First-principles data

An ordered monolayer of the thiol C6H6S (R-SH → RS* + ½ H2, R = phenyl) on bare Ag(111) (3.97 molecules per nm², 2 per cell) was studied in optB88-vdW on rev-vdW-DF2 geometries (remark: this kind of calculation missed its lab check; without the metal adatoms that real thiolates bind; such changes were mostly too negative; noisy by about 0.05 eV), where its change in work function on coating equals -0.50 eV.
the Ag/o-ZrO2/Ag stack in short circuit ((001)-oriented Pca2_1 film, (111)-oriented metal) (8 cation planes thick, fcc Ag strained to fit the film, abrupt single-domain model, polarization counted from cubic fluorite, at the interface that the polarization points toward) was studied in r²SCAN+rVV10 (remark: not checked against measurements; the electrode is strained by up to 5.3%), where its distance from the film's outermost cations to the electrode's first plane equals 2.71 Å, its buckling of the electrode's first plane equals 0.27 Å, its Bader charge of the nearer half of the electrode equals -1.67 e/nm², its mean Bader charge of the film's outermost O equals -1.28 e and its greatest height of the film's O beyond its outermost cations equals 0.39 Å.
the gas-phase dissociative ionization e⁻ + WF6 → WF5⁺ + F + 2 e⁻ was studied in PBE0-D3(BJ)//ωB97X-D3(BJ) (remark: not checked against measurements), where its thermochemical threshold energy at 0 K equals 13.96 eV.
Within DD-PBE0 on HSE06 geometries, S replacing O (S_{O}) in IGZO (No. 10) (Ga and Zn ordered in rows, charge +1, spin 1/2, on the O site with 2 Ga and 2 Zn at a mean 2.03 Å, about Cs symmetry, nucleus: Zn with 4 O at 1.91 to 2.02 Å and 1 S at 2.46 Å, 2.46 Å from the atom with the most spin) (remark: this charge is never the stable one) is found to have a quadrupole coupling eQVzz/h of ⁶⁷Zn of -7.50 MHz and a net spin on the atom (in its Voronoi cell) of 0.041 electrons.
Interstitial H (H_{i}) in rhodium aluminide (No. 221) (most stable site, H next to 2 Rh) was studied in DFT (r2SCAN) (remark: rough, from a coarse k-mesh), where its relaxation volume equals 4.6 Å³.
solid Hf(C5H5)2(Me)Cl (molecular crystal, space group P21/c, 4 formula units per primitive cell, hypothetical packing copied from the Zr analogue, an ordered model of a disordered crystal) was studied in rev-vdW-DF2, where its mean Hf-Cl bond length equals 2.427 Å, its mean Hf-C bond length equals 2.480 Å, its shortest intermolecular H-H contact equals 2.13 Å, its shortest intermolecular C-H contact equals 2.70 Å and its shortest intermolecular Cl-H contact equals 2.89 Å.
The reaction [C6H5N]H* + AlEt3 → [C6H5N]AlEt2* + C2H6 (AlEt3 = triethylaluminium) at a full inhibitor layer of aniline (bound by aniline → C6H6N* + ½ H2; 1.9 per nm²) on bare (0001) face of ruthenium (1.57 nm² cell, gas at 10 Pa) was studied in transition-state theory on rev-vdW-DF2//r²SCAN+rVV10 (remark: not checked against measurements; a higher saddle may lie on the way; with estimated vibrations), where its log10 of the net rate per site in s⁻¹, ignoring competing reactions (150 °C) equals 0.6, its log10 of the net rate per site in s⁻¹, ignoring competing reactions (250 °C) equals 2.7 and its log10 of the net rate per site in s⁻¹, ignoring competing reactions (350 °C) equals 2.3.
The reaction C2H3O2* + H2O → AcOH + OH* at a full inhibitor layer of acetic acid (bound by AcOH + OH* → C2H3O2* + H2O; 3.4 per nm²) on a-WO3 surface (4.1 OH nm⁻²) representing the native oxide of tungsten (1.46 nm² cell) was studied in rev-vdW-DF2//r²SCAN+rVV10 (remark: r2SCAN+rVV10 missed its lab check on layers' densities and losses; a higher saddle may lie on the way; one patch of a glass that a learned potential made), where its transition-state energy (relative to the separated reactants) equals 0.95 eV.
Within RPBE on rescaled PBEsol geometries, the A step (close-packed, with a square microfacet) on the (111) surface of Al (Fm-3m) (unreconstructed, one layer high, from the vicinal (223) surface with terraces 11.5 Å wide) (remark: the same calculation in r2SCAN+rVV10 missed its lab check; not converged with the slab's thickness or the k-mesh) is found to have a step formation energy per period of 216 meV and a step formation energy per length of 75.1 meV/Å.
Within r²SCAN on PBEsol geometries, C atoms randomly occupying interstitial sites in rhodium (No. 225) (5.8 per 100 lattice sites) is found to have a density of states at the Fermi level of 1.3 states/(eV atom).
The reaction Si-C + CH3OH → Si-OCH3 + H-C of one molecule with one Si-C bond in hydrogenated amorphous silicon carbonitride (SiCN:H) with 39% H (modelled as Si36N22C28H54) (lowest found in a search over such bonds) was studied in rev-vdW-DF2 on r²SCAN+rVV10 geometries (remark: the same calculation in r2SCAN+rVV10 missed its lab check on reaction energies; the glass is a bond-switching model), where its reaction energy (from the free gas and the empty glass, negative if favourable) equals -2.06 eV.
Slip by 1/3[2-1-10] on (01-10) in V2AlC (P63/mmc) (between atomic planes 0.83 Å apart) was studied in DFT (r2SCAN), where its slip vector length equals 2.886 Å.
Within scalar-relativistic r²SCAN, a free pair of neutral neon and barium atoms (lowest electronic state found) is found to have an energy of the next electron configuration found above the lowest (0.45 Å apart) of 0.12 eV, an energy of the next electron configuration found above the lowest (0.5 Å apart) of 0.76 eV, an energy of the next electron configuration found above the lowest (0.6 Å apart) of 0.04 eV, an energy of the next electron configuration found above the lowest (0.7 Å apart) of 0.46 eV, an energy of the next electron configuration found above the lowest (0.8 Å apart) of 0.24 eV and an energy of the next electron configuration found above the lowest (0.9 Å apart) of 0.10 eV.
C3H4N2 in water (singlet, protonated at ring N; ligand, in any protonation state: imidazole) was studied in B3LYP-D4/C-PCM with no outer waters, where its N-H bond length of the most positive H equals 1.018 Å and its zero-point energy equals 186.9 kJ/mol.
HfCl4 adsorbed on a full inhibitor layer of acetic acid (bound by AcOH + OH* → C2H3O2* + H2O; 3.9 per nm²), less one molecule per cell, on a-Ta2O5 with a surface OH coverage of 4.7 per nm² (1.27 nm² cell) was studied in r²SCAN+rVV10 (remark: one patch of a glass that a learned potential made; the slab has a lower form), where its shortest distance from the molecule's Hf to an inhibitor's O equals 2.11 Å, its height of the precursor's Hf above the undisturbed layer's top heavy atom equals -1.4 Å and its net Bader charge of the adsorbed molecule equals -0.11 e.
gaseous BCl3(OMe2) (name: trichloro(dimethyl ether)boron) was studied in ωB97M-V without VV10//ωB97X-D3(BJ) (remark: not checked against measurements), where its mean static electronic polarizability equals 12.9 Å³.
Within PBEsol at r²SCAN's lattice, the C–H complex (C_{As}–H_{i}) in zinc blende gallium arsenide (No. 216) (charge 0, C3v symmetry, local vibrational mode: the highest of 4, mainly a stretch of C-H) is found to have a harmonic wavenumber (64-site cell, one k-point) of 2780 cm-1.
A surface O atom (bonded to 3 Al, and to Zr of the adsorbate; 0.1 Å below the adsorbate-free surface's top heavy atom; one of 3 alike) beside intact adsorbed Zr(NMe2)4 on clean α-Al2O3(0001) slab (coverage 0.73 per nm²) was studied in r²SCAN on r²SCAN+rVV10 geometries, where its Bader charge of O (ground state) equals -1.62 e, its Bader charge of O (with the core hole, counting its charge) equals -0.94 e and its range of the initial-state O 1s shifts over the like atoms (highest less lowest) equals 0.10 eV.
the gas-phase dissociative ionization e⁻ + ZnEt2(NMe3) → ZnEt(NMe3)⁺ + C2H5 + 2 e⁻ was studied in r²SCAN-D4//ωB97X-D3(BJ) (remark: not checked against measurements), where its thermochemical threshold energy at 0 K equals 7.34 eV.
gaseous GaH3(NMe3)⁻ (doublet, in loosely held pieces, anion of: trihydrido(trimethylamine)gallium) was studied in ωB97X-D3(BJ) (remark: the ion is at best metastable), where its shortest Ga-H distance equals 1.615 Å and its Ga-N distance equals 4.888 Å.
A random O atom in amorphous In-Ga-Zn-O (In:Ga:Zn = 2:1:1) (defect-free) was studied in r²SCAN with half a core hole (remark: such values missed their lab check; a learned potential made the glass), where its centroid of the O K-edge absorption (over 528 to 548 eV, with 1 eV broadening, calibrated to ZnO's measured peak, mean over the 5 sites where it's bonded to 4 In) equals 538.39 eV and its centroid of the O K-edge absorption (over 528 to 548 eV, with 1 eV broadening, calibrated to ZnO's measured peak, mean over the 3 sites where it's bonded to 1 In and 2 Ga) equals 538.99 eV.
Within DFT (r2SCAN), the C–N complex (C_{i}–N_{i}) in 4H-silicon carbide (No. 186) (4H polytype, charge -1, C1 symmetry, local vibrational mode: the 6th highest of 7, in a phonon gap) (remark: its lab check passed, but had no case like this) is found to have an isotope shift of the harmonic wavenumber (¹⁵N in place of ¹⁴N at the defect's N) of -3.0 cm-1.
The reaction [CH3O3S]* + Mo(CO)6 → [CH3O3S]Mo(CO)5* + CO at a full inhibitor layer of methanesulfonic acid (bound by MeSO3H + OH* → CH3SO3* + H2O; 3.4 per nm²) on a-SiO2 with a surface OH coverage of 4.1 per nm² (1.45 nm² cell) was studied in HSE06-D3(BJ)//r²SCAN+rVV10 (remark: not checked against measurements; one patch of a glass that a learned potential made; the slab has a lower form), where its transition-state energy (relative to the separated reactants) equals 0.87 eV, its activation barrier (from the adsorbed state) equals 1.55 eV, its reaction energy (from the separated reactants to the adsorbed products) equals 0.41 eV and its reaction energy (from the separated reactants to the separated products) equals 0.63 eV.
Within rev-vdW-DF2, adsorbed SiH3 on Mo(110) with preadsorbed (CH3)3CN at 2.9 per nm² (1.75 nm² cell) (remark: this method missed its lab check on clean surfaces; an adsorbed state may be short-lived) is found to have a formation energy (against SiH4(g) and H2(g)) of -1.94 eV.